| Compound | Symmetry | System | Theory | Result |
|---|---|---|---|---|
| scheelite-type SrMoO4 | I41/a | Cr substituting for Mo, 1 in 4 | DD-r2SCANH | calculated largest eigenvalue gap in the neighborhood of the Fermi level 5.885 eV; calculated E_LUMO − E_HOMO 5.885 eV |
| Pb2Sn2SeTe3 (010) | C2/m | film thickness 11.1 Å | MS1 | ionization potential (IP) 4.35 eV |